First-principles data

When the reaction Si2H6* → SiH3SiH2* + H* on Ni/Si-terminated NiSi(111) precovered with 1.9 (EtCp) per nm² (1.54 nm² cell) is calculated with harmonic transition-state theory on rev-vdW-DF2 (remark: this method missed its lab check on clean surfaces' barriers; any barrier to entering the layer is left out), the log10 of the reaction probability per collision from the gas (300 °C, if the layer doesn't block it) is -0.5. We ran TASK on r2SCAN geometries on α-Ga2O3 (R-3c) with Nb on 3.12% of the Ga sites (1.3×10²¹ cm⁻³) (periodic array of neutral dopants, at the undoped r2SCAN lattice, no spin-orbit coupling) (remark: not checked against measurements) and found that its calculated mean energy of the majority-spin Nb d level in the gap (above the valence band edge) is 4.48 eV, its calculated bottom of the majority-spin Nb d level in the gap (above the valence band edge) is 4.47 eV, its calculated top of the majority-spin Nb d level in the gap (above the valence band edge) is 4.49 eV, its filling of the majority-spin Nb d level in the gap is 100 % and its share on Nb of the majority-spin Nb d level in the gap is 80 %. We ran DFT (r2SCAN) on an O atom (bonded to 1 In and 3 Ga; 2.80 Å from the defect) at an O vacancy with one H 2.8 Å away (charge -1; as H on metal; the missing O was bonded to 3 In; the metals nearest to the vacant site are In at 1.9 Å, In at 2.0 Å, In at 2.5 Å, In at 3.1 Å and In at 3.2 Å) in amorphous indium gallium zinc oxide with an atomic ratio of In:Ga:Zn = 4:2:3 (remark: such values missed their lab check; a learned potential made the glass; metals trap two of the electrons, and in HSE06 such forms are almost never as stable as charge +1) and found that its quadrupole coupling C_Q of ¹⁷O is -3.58 MHz and its field-gradient asymmetry η is 0.41. When Ru at the Σ11 (332) symmetric tilt boundary about [11̄0] in fcc Cu (number of solute atoms per unit GB area = 0.83 nm⁻²) is calculated with DFT (r2SCAN) (remark: this method missed its lab check), the segregation energy from its most stable site in bulk Cu (negative if bound) (most stable site) is -0.06 eV.